First-principles data

When an inhibitor layer of aniline (bound by aniline → C6H6N* + ½ H2) on bare Cu(110) (1.08 nm² cell, 0.9 molecules per nm²) is calculated with r²SCAN+rVV10, the mean N-Cu bond length to the surface is 1.99 Å, the mean C-Cu bond length to the surface is 2.28 Å, the average Bader charge on each molecule's largest adsorbed fragment is -0.54 e and the change in the cell's dipole moment from the uninhibited surface (positive if its positive end points outward) is 0.44 e Å.